{"formula": "Re3S4SnTe4", "sg": "No. 160", "case": "neutral V_S (next to 2 Re), periodic cell with 24 atoms", "xc": "AM05", "DOS within ~0.4 eV of E_F [states/eV per atom]": 0.433}
{"formula": "CuLa3Pt(010) slab", "sg": "No. 12", "case": "film thickness 8.1 Å", "xc": "HSE06", "calculated band-gap energy [eV]": 0.00}
{"formula": "ordered Hf0.5Zr0.5SSe", "sg": "No. 12", "case": "sheet, 3-layer stack", "xc": "HSE03", "ionisation energy [eV]": 6.36}
{"formula": "NiPdSrZn", "sg": "No. 160", "xc": "N12", "DOS within ~0.2 eV of E_F [states/eV per atom]": 0.424, "Fermi velocity averaged over the Fermi surface [10⁵ m/s]": 5.850}
{"formula": "NbWB", "sg": "Cmcm", "case": "(100) surface, 4.9 Å film", "xc": "r²SCAN", "calculated band-gap energy [eV]": 0.00}
{"formula": "orthorhombic lanthanum orthotantalate", "case": "Ir_Ta, on 1 of 4 sublattice sites", "xc": "vdW-DF-C09", "calculated energy of the lowest unoccupied state relative to the highest occupied state [eV]": 0.268}
{"formula": "AgNi2VS4", "sg": "P-42m", "case": "Cd substituting for V, 1 in 4", "xc": "HSE06", "net spin magnetization integrated over the cell [Bohr magnetons]": 11, "largest on-site spin moment [Bohr magnetons]": 1.333}
{"formula": "bcc elemental chromium", "case": "Lu_Cr, on 1 of 32 sublattice sites", "xc": "HSE06", "energy of substitution [eV]": 3.50}